First-principles data

CoNiSi4 (11-20) surface (R-3m), 5.7-Å-thick slab | PBE | workfunction: 4.86 eV
ordered Ge0.25Si0.75O2 (Cmmm), Ag replacing Si (Ag_Si) (site 1 of 2), 1 of 6 replaced | PBEsol | a: 6.113 Å | unit cell dimension b: 6.092 Å | lattice parameter c: 5.605 Å | avg. dopant–NN distance (6 neighbors): 1.999 Å | change in cell volume per atom: 5.580 %
BaMgSi (1 0 0) surface (P4/nmm), 4.6-Å-thick slab | r2SCAN | E_vac − E_CBM: 1.42 eV
wurtzite SiGe (P63mc), As substituting for Ge, 1 in 18 | PBE | a: 3.961 Å | lattice parameter c: 6.510 Å | avg. dopant–NN distance (4 neighbors): 2.463 Å | change in cell volume per atom: 0.196 %
Al5BO (C2) | r2SCAN | D_calc: 2.149 g/cc | mean nearest-neighbor separation: 1.966 Å | a: 11.78 Å | unit cell dimension b: 7.097 Å | lattice parameter c: 7.320 Å | β (conventional cell): 125.2 degrees
C14 ZrMn2 (10-10) surface, 4.2-Å-thick slab | r²SCAN+rVV10 | total magnetic moment per atom: 1.68 μB/atom
GaBAsSb (R3m) | PET-MAD-S 1.6 (machine-learned potential) | elastic modulus C44: 50.27 GPa | polycrystalline Poisson's ratio ν (Hill average): 0.210 | empirical Vickers hardness estimate: 8.796 GPa | speed of sound (longitudinal, polycrystalline): 5.295 km/s | polycrystalline transverse sound velocity: 3.209 km/s | ΘD (elastic): 386.8 K
TiMoCu2 (1 0 0) surface (Pmn2_1), 8.8-Å-thick slab | PBE | density of electronic states g(E) within roughly 0.2 eV on either side of the Fermi level: 0.906 states/eV per atom
SrFe2As2 (I4/mmm), (101) surface, 7.4 Å film | PBEsol (remark: doubtful: the average over energy may be far from the value at the Fermi level itself, and can even change the other way) | density of electronic states g(E) within roughly 0.2 eV on either side of the Fermi level: 0.945 states/eV per atom
Ga5PAs2Sb2 (1 0 0) surface (Imm2), 8.3-Å-thick slab | RPBE+D3 | ionisation energy: 4.79 eV
Ni3Sn3Bi (0 1 0) surface (Cm), 6.1-Å-thick slab | r²SCAN+rVV10 (remark: doubtful: it includes the strain energy of another functional's geometry) | γ_surf: 1.23 J m⁻²
ordered Ta0.5Nb0.5Tc (Fm-3m) | r2SCAN | mean magnitude of the group velocity on the Fermi surface: 5.328 10⁵ m/s